Simulation summary

Task: estimate the r2SCAN+rVV10 result for RbAgTe in P4/nmm.
Answer: magnetic moment 0.00 μB/atom